Simulation summary

With PET-MAD-S 1.6 (machine-learned potential), we obtain for TiWO5 [Pmn21] a bulk modulus of 142 GPa.
With PBE, we obtain for a neutral silicon antisite on the tin site in SnSi₃Ge₄ [R3m, No. 160] (32-atom supercell) a mean outward shift of the defect site's first shell of neighbours of -0.161 Å and a largest shift of a host atom of 0.191 Å.
Calculations on a hafnium substitutional on tantalum in Nb₃TaN₄ [P6̄m2, No. 187] (1 in every 4 substituted) with PET-OMat-S (machine-learned potential) yield a substitution energy of -0.64 eV.
With r2SCAN, we obtain for the (001) facet of argutite (germanium(IV) oxide) (t_film = 10.2 Å) an electron affinity of 5.88 eV.
Calculations on a neutral Ag-on-Cu antisite in AgCuAl [P3m1] (27-atom cell, from the pure elements) with PET-OMat-S (machine-learned potential) yield a formation energy of 0.09 eV.
Calculations on Cl substituting for Se in Sn2CdSeTe2 [P3m1] (1 in 4) with PBEsol yield a density of states within about 0.4 eV of the Fermi level of 0.223 states/eV per atom.
Calculations on ScCu2InO4 [C2/m] with MACE-MPA-0+D3(BJ) (machine-learned potential) yield a formation energy of -1.87 eV/atom.
Calculations on a 2D form of GaIn₂S₃ with PBE+D3 (remark: doubtful) yield an electron affinity of 4.37 eV.
With PBE, we obtain for the (111) facet of Cs₂TeCl₆ (cesium hexachlorotellurate(IV)) [Fm3̄m, No. 225] (t_film = 17.4 Å) an ionization energy of 5.92 eV.
Calculations on NbHfC₂ [R3̄m, No. 166] with MS2 yield a density of states within about 0.4 eV of the Fermi level of 0.297 states/eV per atom.
Calculations on a (110)-oriented LaSO surface [Cmce, No. 64] (t_film = 10.7 Å) with LDA (remark: doubtful: it includes the strain energy of another functional's geometry) yield a surface energy of 1.19 J/m2.
With HSE06@PBE, we obtain for a 2D form of HSnPO₃ [Cc, No. 9] (N = 2 layers) a calculated smallest direct gap of 4.983 eV.